Computed values

Task: estimate the HSE06 result for the (10-10) surface of Sc3GaO in P63/mmc (5.3 Å film).
Answer: calculated bandgap energy 0.00 eV